First-principles data

Formula	Space group	Method	Conduction-band effective mass [mₑ]
Ba2AlTaO6	Fm-3m	r2SCAN	0.93